Calculated properties

| compound | system | theory | remark | shift in adsorption energy vs. the clean surface (positive if weaker) [eV] |
|---|---|---|---|---|
| COOH* on hfac-precovered Ru(0001) (1.3 hfac/nm²) | 1.59 nm² cell, hfac: hexafluoroacetylacetonate | rev-vdW-DF2 | this method missed its lab check on clean surfaces; the clean surface's cell may differ in width | -0.09 |